{"compound": "Ge(100)-(2×1) passivated with one H per dimer atom (two per dimer) at an adsorbed HCl coverage of 1.6 per nm²", "system": "1.28 nm² cell", "method": "r2SCAN+rVV10", "remark": "a rebuilt layer, which a real surface needn't reach", "number of broken back bonds in the cell": 2}
{"compound": "fluorinated β-Ga2O3(010) after reconstruction, featuring terminal and bridging F, where each of 2.2 O per nm² is replaced by 2 F", "system": "1.37 nm² cell", "method": "r2SCAN+rVV10", "remark": "a rebuilt layer, which a real surface needn't reach", "number of broken back bonds in the cell": 22}
{"compound": "initially bare TiO2-terminated tetragonal SrTiO3(001) surface with 2 Br in place of each of 0.8 O per nm²", "system": "1.21 nm² cell", "method": "r2SCAN+rVV10", "number of broken back bonds in the cell": 0}
{"compound": "β-Si3N4 (10-10) facet taken from the bare state to a loading of 0.8 adsorbed HBr per nm²", "system": "1.32 nm² cell", "method": "r2SCAN+rVV10", "remark": "a rebuilt layer, which a real surface needn't reach", "number of broken back bonds in the cell": 1}
{"compound": "GaN (10-10) slab with every top Ga bonded to one NH2 and every top N to one H, after swapping 2.0 NH2/nm² for Cl", "system": "0.99 nm² cell", "method": "r2SCAN+rVV10", "number of broken back bonds in the cell": 0}
{"compound": "clean hexagonal La2O3(0001) after uptake of 5.8 HCl/nm²", "system": "1.20 nm² cell", "method": "r2SCAN+rVV10", "remark": "a rebuilt layer, which a real surface needn't reach", "number of broken back bonds in the cell": 9}
{"compound": "initially bare Pd(111), after adsorbing 1.3 O per nm²", "system": "0.79 nm² cell", "method": "r2SCAN+rVV10", "remark": "its electronic state is in doubt; r2SCAN+rVV10's magnetism here may be an artefact", "number of broken back bonds in the cell": 0}
{"compound": "previously adsorbate-free (110) face of rutile-structure GeO2 loaded with 2.8 HBr per square nanometer", "system": "1.07 nm² cell", "method": "r2SCAN+rVV10", "remark": "sensitive to the slab's thickness", "number of broken back bonds in the cell": 0}